Simulation summary

r²SCAN molecular dynamics predicts that the recoil ejection of Zr from the surface of fluorinated m-ZrO2(001), 7.5 F nm⁻² in bridging sites (Zr given 13.94 eV along the outward surface normal, 4 Zr-O and 2 Zr-F bonds to the rest of the surface, Δz = 1.14 Å below the highest atom, 1.07 nm² cell, 0 K, single run) has a change in potential energy ΔU at t = 9.81 fs of 1.93 eV, a change in potential energy ΔU at t = 21.28 fs of 3.73 eV, a change in potential energy ΔU at t = 34.53 fs of 5.34 eV, a change in potential energy ΔU at t = 47.63 fs of 6.89 eV, a change in potential energy ΔU at t = 68.25 fs of 8.97 eV and a change in potential energy ΔU at t = 98.56 fs of 9.45 eV.
r²SCAN molecular dynamics gives the recoil ejection of F from the surface of MoS2 monolayer after addition of F at an areal density of 1.4 per square nanometre (single trajectory, topmost F bonded to 1 surface S atom and given 2.715 eV of kinetic energy along the outward normal, 1.40 nm² supercell, T = 0 K) a change in potential energy ΔU at t = 10.26 fs of 0.65 eV, a change in potential energy ΔU at t = 23.44 fs of 1.44 eV, a change in potential energy ΔU at t = 40.62 fs of 1.77 eV, a change in potential energy ΔU at t = 60.23 fs of 1.93 eV and a change in potential energy ΔU at t = 79.84 fs of 2.06 eV.
r²SCAN molecular dynamics gives one impact of a neutral 50 eV Ar atom on Si(100)-(2×1), with one Br on each dimer atom (incident at 75° from the normal, on a line that passes 1.18 Å from Br 2.1 Å above the top and 0.66 Å from Br 2.1 Å above the top, slab at 0 K, depths below the host's highest atom, negative above it) (remark: one trajectory, not a mean) a change in potential energy ΔU at t = 164.8 fs of 2.83 eV and a change in potential energy ΔU at t = 205.3 fs of 1.99 eV.
r²SCAN molecular dynamics predicts that the recoil ejection of OH from the surface of reconstructed a-Al2O3 surface with OH (recoil: 7.591 eV to whole OH, direction: outward normal, surface attachment: 1 O-Al bond, depth of group's O below highest atom: 0.41 Å, cell: 1.11 nm², temperature: 0 K, one trajectory) (remark: a learned potential made the glass) has a change in potential energy ΔU at t = 5.96 fs of 1.23 eV, a change in potential energy ΔU at t = 12.73 fs of 2.93 eV, a change in potential energy ΔU at t = 20.79 fs of 4.29 eV, a change in potential energy ΔU at t = 29.79 fs of 5.29 eV, a change in potential energy ΔU at t = 43.29 fs of 5.95 eV and a change in potential energy ΔU at t = 58.29 fs of 6.27 eV.
r²SCAN molecular dynamics predicts that the recoil ejection of CuN from the surface of initially bare Cu(111), then modified (added N: 4.6 per nm²) (kick along the outward normal to the group CuN as a whole with ligands that it shared with its neighbours, which has 8 Cu-Cu, 1 Cu-N and 3 N-Cu bonds to the surface and whose Cu lies 0.27 Å below the highest atom, 0.66 nm² cell at 0 K, one trajectory after a recoil of 8.228 eV) has a change in potential energy ΔU at t = 148.95 fs of 6.27 eV, a change in potential energy ΔU at t = 174.22 fs of 6.29 eV and a change in potential energy ΔU at t = 177.02 fs of 6.25 eV.
r²SCAN molecular dynamics predicts that one impact of a neutral 15 eV Ar atom on single-layer WSe2 (at normal incidence onto a 0 K slab, trajectory passing 0.51 Å from Se at the top and 1.48 Å from W 1.7 Å lower, depths measured from the host's highest atom, positive downward, negative above) (remark: one trajectory, not a mean) has a change in potential energy ΔU at t = 56.8 fs of 8.34 eV, a change in potential energy ΔU at t = 71.9 fs of 4.84 eV, a change in potential energy ΔU at t = 86.4 fs of 3.92 eV, a change in potential energy ΔU at t = 100.4 fs of 5.27 eV, a change in potential energy ΔU at t = 114.4 fs of 6.89 eV and a change in potential energy ΔU at t = 155.1 fs of 7.45 eV.
r²SCAN molecular dynamics predicts that the recoil ejection of AlO from the surface of O-modified Al(111) (3.6 O nm⁻² added to the bare surface) (12.33 eV outward recoil normal to the surface applied to all of AlO including shared ligands, one trajectory, 6 Al-Al, 1 Al-O, 2 O-Al bonds to the surface, Al 0.61 Å below the highest atom, A = 0.83 nm², T = 0 K) has a change in potential energy ΔU at t = 63.91 fs of 6.87 eV, a change in potential energy ΔU at t = 77.68 fs of 7.24 eV, a change in potential energy ΔU at t = 93.59 fs of 7.64 eV, a change in potential energy ΔU at t = 112.84 fs of 8.10 eV, a change in potential energy ΔU at t = 133.06 fs of 8.80 eV and a change in potential energy ΔU at t = 152.97 fs of 9.09 eV.
r²SCAN molecular dynamics gives one impact of a neutral 50 eV Ar atom on bare (100) face of Si0.5Ge0.5 reconstructed into a p(2×2) pattern of tilted dimers (incident at 30° from the normal, on a line that passes 1.60 Å from Ge 1.5 Å below the top and 0.75 Å from Ge 2.9 Å below the top, slab at 0 K, depths below the host's highest atom, negative above it) (remark: one trajectory, not a mean) a change in potential energy ΔU at t = 166.2 fs of 15.25 eV and a change in potential energy ΔU at t = 502.2 fs of 7.41 eV.
r²SCAN molecular dynamics gives the recoil ejection of Hf from the surface of monoclinic HfO2 (-111) surface, originally unterminated, in which S replaces O at 6.9 per square nanometre (Hf atom 1.21 Å below the topmost atom, with 5 Hf-S bonds to the surface, 16.09 eV recoil along the outward surface normal, 1.31 nm² cell, 0 K, single trajectory) a change in potential energy ΔU at t = 109.37 fs of 9.42 eV, a change in potential energy ΔU at t = 133.37 fs of 11.56 eV and a change in potential energy ΔU at t = 232.68 fs of 12.85 eV.
r²SCAN molecular dynamics gives the recoil ejection of H3O from the surface of α-cristobalite SiO2(101) with 4.9 single silanols per nm², then modified (added HCl: 2.5 per nm²) (kick along the outward normal to the group H3O as a whole, which has no covalent bonds to the surface and whose O lies 0.99 Å below the highest atom, 1.63 nm² cell at 0 K, one trajectory after a recoil of 1.678 eV) (remark: may be off, as the trajectory didn't conserve energy well) a change in potential energy ΔU at t = 13.3 fs of 0.17 eV, a change in potential energy ΔU at t = 26.8 fs of 0.30 eV, a change in potential energy ΔU at t = 40.48 fs of 0.47 eV, a change in potential energy ΔU at t = 57.08 fs of 0.59 eV, a change in potential energy ΔU at t = 76.22 fs of 0.75 eV and a change in potential energy ΔU at t = 96.54 fs of 0.75 eV.
r²SCAN molecular dynamics predicts that one impact of a neutral 35 eV Ar atom on restructured model of amorphous Si3N4 containing NH2 and NH (incidence along the normal, b = 0.60 Å to H at height 0.7 Å above the top and b = 0.66 Å to N at the top, aimed 0.1 Å from the highest Si atom, slab at 0 K, depths referenced to the host's highest atom, positive below, negative above) (remark: the total energy wasn't well conserved; one trajectory, not a mean; a learned potential made the glass) has a change in potential energy ΔU at t = 241.1 fs of 15.58 eV and a change in potential energy ΔU at t = 281.2 fs of 14.19 eV.
r²SCAN molecular dynamics gives one impact of a neutral 75 eV Ar atom on clean W(110) (impact along the surface normal, target point offset 0.1 Å from the center of the largest top-layer opening, initial lateral distances 1.57 and 1.73 Å to top W atoms, substrate temperature 0 K, depths referenced to the highest host atom, positive inward) (remark: one trajectory, not a mean) a change in potential energy ΔU at t = 0.7 fs of -0.02 eV, a change in potential energy ΔU at t = 4.1 fs of 0.05 eV, a change in potential energy ΔU at t = 7.5 fs of 0.49 eV, a change in potential energy ΔU at t = 11 fs of 1.89 eV, a change in potential energy ΔU at t = 14.4 fs of 5.72 eV and a change in potential energy ΔU at t = 18.1 fs of 17.13 eV.
r²SCAN molecular dynamics predicts that the recoil ejection of Ti from the surface of initially bare TiN(100), then modified (N replaced by O: 5.6 per nm²) (kick along the outward normal to the Ti atom, which has 3 Ti-N and 2 Ti-O bonds to the surface and lies 0.27 Å below the highest atom, 0.71 nm² cell at 0 K, one trajectory after a recoil of 7.839 eV) has a change in potential energy ΔU at t = 9.51 fs of 0.93 eV, a change in potential energy ΔU at t = 20.18 fs of 2.27 eV, a change in potential energy ΔU at t = 32.49 fs of 3.77 eV, a change in potential energy ΔU at t = 44.83 fs of 4.85 eV, a change in potential energy ΔU at t = 61.64 fs of 5.61 eV and a change in potential energy ΔU at t = 84.1 fs of 6.36 eV.
r²SCAN molecular dynamics predicts that the recoil ejection of GeCl from the surface of Ge(111), with one Cl on each top Ge atom (kick along the outward normal to the group GeCl as a whole, which has 3 Ge-Ge bonds to the surface and whose Ge lies 2.16 Å below the highest atom, 1.25 nm² cell at 0 K, one trajectory after a recoil of 5.81 eV) has a change in potential energy ΔU at t = 16.56 fs of 0.67 eV, a change in potential energy ΔU at t = 34.95 fs of 2.03 eV, a change in potential energy ΔU at t = 56.76 fs of 2.99 eV, a change in potential energy ΔU at t = 82.99 fs of 3.28 eV, a change in potential energy ΔU at t = 114.25 fs of 3.53 eV and a change in potential energy ΔU at t = 145.51 fs of 4.16 eV.
r²SCAN molecular dynamics predicts that the recoil ejection of Pt from the surface of clean Pt(100) (one recoil event of 7.418 eV, momentum normal to the surface and toward the vacuum, outermost Pt held to the surface by 8 Pt–Pt bonds, 1.23 nm² cell at 0 K) has a change in potential energy ΔU at t = 21.64 fs of 0.67 eV, a change in potential energy ΔU at t = 39.55 fs of 1.50 eV, a change in potential energy ΔU at t = 63.12 fs of 2.67 eV, a change in potential energy ΔU at t = 85.58 fs of 3.78 eV, a change in potential energy ΔU at t = 118.26 fs of 5.09 eV and a change in potential energy ΔU at t = 160.26 fs of 5.98 eV.
r²SCAN molecular dynamics gives the recoil ejection of MoH from the surface of initially bare Mo(110), then modified (added H: 21.5 per nm²) (kick along the outward normal to the group MoH as a whole with ligands that it shared with its neighbours, which has 10 Mo-Mo, 3 Mo-H and 1 H-Mo bonds to the surface and whose Mo lies 1.17 Å below the highest atom, 0.84 nm² cell at 0 K, one trajectory after a recoil of 10.29 eV) a change in potential energy ΔU at t = 111.9 fs of 8.51 eV, a change in potential energy ΔU at t = 145.61 fs of 9.08 eV and a change in potential energy ΔU at t = 187.99 fs of 9.06 eV.
r²SCAN molecular dynamics gives the recoil ejection of W from the surface of bare WC(0001), ending in W (0.88 nm² slab at 0 K, outermost W with 3 bonds to substrate C, launched at 13.21 eV along the outward normal, single run) a change in potential energy ΔU at t = 15.29 fs of 2.51 eV, a change in potential energy ΔU at t = 30.88 fs of 5.60 eV, a change in potential energy ΔU at t = 49.08 fs of 6.54 eV, a change in potential energy ΔU at t = 72.47 fs of 8.25 eV, a change in potential energy ΔU at t = 98.46 fs of 9.86 eV and a change in potential energy ΔU at t = 129.66 fs of 11.04 eV.
r²SCAN molecular dynamics gives the recoil ejection of Cu from the surface of clean Cu2O(111) surface (1.24 nm² slab at 0 K, Cu launched at 4.418 eV along the outward normal from 1.23 Å below the top atom, 1 bond to substrate O, single run) (remark: may be off, as the trajectory didn't conserve energy well) a change in potential energy ΔU at t = 138.57 fs of 3.50 eV, a change in potential energy ΔU at t = 174.57 fs of 3.73 eV and a change in potential energy ΔU at t = 219.57 fs of 3.70 eV.